Computed values

Crystal & Space group & Method & Result \\
\hline
CdAl$_2$SnO$_6$ & P$\bar{3}$m1, trigonal & PBE+D3(BJ) & volume 11.7 Å³ per atom \\
Al$_6$P$_5$As & C222, orthorhombic & PET-OMat-S (machine-learned potential) & bulk modulus 80 GPa \\